Simulation summary

- a-InGaZnO4 (cooling rate 270 K/ps), O atom (bonded to 1 In and 2 Ga; 3.83 Å from the defect) at an O vacancy holding one H (charge -1; as H on metal; the missing O was bonded to 2 In and 1 Ga; nearest metals In at 1.8 Å, Ga at 2.1 Å, In at 2.4 Å, In at 3.5 Å and Ga at 3.5 Å): r2SCAN meta-GGA (remark: such values missed their lab check; a learned potential made the glass; it may ionize in a larger cell; metals trap two of the electrons, and in HSE06 such forms are almost never as stable as charge +1) quadrupole coupling C_Q of ¹⁷O 4.39 MHz, field-gradient asymmetry η 0.76